Simulation summary

## Fe$_3$As$_2$O$_8$ (P$\bar{1}$, triclinic)
optB88-vdW+U results
largest atomic spin magnetic moment: 3.746 μ_B

## YMoNi11 (Imm2)
PBE results
largest atomic spin magnetic moment: 0.000 μ_B